compound & space group & system & method & remark & result \\
\hline
C3NbTaV & C2, #5 & - & HSE12s & - & density of states within about 0.4 eV of the Fermi level 0.354 states/eV per atom \\
CoMo3 & C2/m, #12 & - & LDA & - & density of states within about 0.4 eV of the Fermi level 1.176 states/eV per atom; spin polarisation near the Fermi level -14.31 %; largest spin moment on one atom 0.976 μB \\
Hf6ZnAg5 & Cmm2 & - & LDA & - & density of states within about 0.4 eV of the Fermi level 0.501 states/eV per atom \\
In2Y6Ga3Si & I4mm & - & HSE12+SOC & - & density of states within about 0.4 eV of the Fermi level 0.487 states/eV per atom \\
Ga4InMgS8 & F-43m, #216 & - & PBEsol & - & density of states within about 0.4 eV of the Fermi level 0.182 states/eV per atom; shear modulus (Hill average) 16.27 GPa; Young's modulus (Hill average) 45.54 GPa; elastic constant C11 81.37 GPa; elastic constant C12 72.24 GPa; elastic constant C44 35.28 GPa \\
HfSe4Ta & P2/m, #10 & - & HSE06+D3(BJ) & - & density of states within about 0.4 eV of the Fermi level 0.289 states/eV per atom \\
NbNi2V & Imma, #74 & - & MS-PBEl & - & density of states within about 0.4 eV of the Fermi level 0.811 states/eV per atom; energy of mixing from NbNi and VNi in the P4/nmm structure 35.72 meV/atom \\
BCrV & Ima2, #46 & - & optB88-vdW & - & density of states within about 0.4 eV of the Fermi level 0.694 states/eV per atom \\
FePt4Ru & Cmmm, #65 & - & HSE06 & - & density of states within about 0.4 eV of the Fermi level 0.466 states/eV per atom; spin polarisation near the Fermi level 7.75 %; largest spin moment on one atom 3.751 μB \\
Ag3Ti & P63/mmc, #194 & - & HSE06 & - & density of states within about 0.4 eV of the Fermi level 0.485 states/eV per atom; spin polarisation near the Fermi level 23.88 %; largest spin moment on one atom 1.565 μB \\
HfMn3V2 & P4/mmm, #123 & - & PBEsol & - & density of states within about 0.4 eV of the Fermi level 0.668 states/eV per atom; spin polarisation near the Fermi level -14.82 %; highest zone-centre vibration of the computed cell 358.2 cm⁻¹; largest spin moment on one atom 0.442 μB \\
Ge8Pb3Sn & Pmm2, #25 & at p = 1 GPa & HSE06 & - & density of states within about 0.4 eV of the Fermi level 0.114 states/eV per atom \\
S7SeW2Zr2 & P3m1, #156 & cell parameters taken from W2Mo2S7Se & r²SCAN+D3(BJ) & - & density of states within about 0.4 eV of the Fermi level 0.299 states/eV per atom \\
Nb3W2 & Fmmm, #69 & - & r²SCAN+rVV10+SOC & - & density of states within about 0.4 eV of the Fermi level 0.853 states/eV per atom \\
Ge3Si2Zr & P3m1, #156 & - & MS-B86bl & doubtful: the cell isn't fully relaxed & density of states within about 0.4 eV of the Fermi level 0.342 states/eV per atom \\
CaPb3 & Pm-3m, #221 & - & HSE06 & - & density of states within about 0.4 eV of the Fermi level 0.299 states/eV per atom \\
AlB6Ga2 & R-3m, #166 & - & HSE06 & - & density of states within about 0.4 eV of the Fermi level 0.122 states/eV per atom; shear modulus (Hill average) 82.76 GPa; Young's modulus (Hill average) 214.5 GPa; energy of mixing from AlB2 and GaB2 in the P6/mmm structure 13.19 meV/atom; Poisson's ratio (Hill average) 0.296 \\
N2PW3 & R32, #155 & - & vdW-DF3-opt2 & - & density of states within about 0.4 eV of the Fermi level 0.566 states/eV per atom \\
Si5C & Imm2 & - & r²SCAN-L & - & density of states within about 0.4 eV of the Fermi level 0.047 states/eV per atom \\
Ag2AsGe4Sb5 & Cm, #8 & - & HSEsol+SOC & - & density of states within about 0.4 eV of the Fermi level 0.115 states/eV per atom \\
S4Se6Ti2V3 & P3m1, #156 & - & r²SCAN+rVV10 & - & density of states within about 0.4 eV of the Fermi level 0.462 states/eV per atom; spin polarisation near the Fermi level 63.77 %; shear modulus (Hill average) 20.45 GPa; Young's modulus (Hill average) 52.19 GPa; elastic constant C11 104.9 GPa; elastic constant C12 51.32 GPa \\
rocksalt HfN & - & - & SCAN & - & density of states within about 0.4 eV of the Fermi level 0.289 states/eV per atom \\
AsGa3NP & Cm, #8 & - & BEEF-vdW & - & density of states within about 0.4 eV of the Fermi level 0.033 states/eV per atom \\
O9YZr4 & P1, #1 & at p = 5 GPa & r²SCAN+D3(BJ) & - & density of states within about 0.4 eV of the Fermi level 0.289 states/eV per atom \\